Within PBEsol on HSE06 geometries, a Co_Ge center in Ge (at the measured lattice, charge -2, spin 3/2, about Td symmetry, nucleus: Ge with 4 Ge at 2.44 to 2.46 Å, 3.97 Å from the atom with the most spin, mean of 12 alike) (remark: the isotropic part lacks core polarization) is found to have a ⁷³Ge isotropic HF parameter a of -5.24 MHz and a ⁷³Ge axial hyperfine parameter b (defined by A∥ = a + 2b) of -0.32 MHz.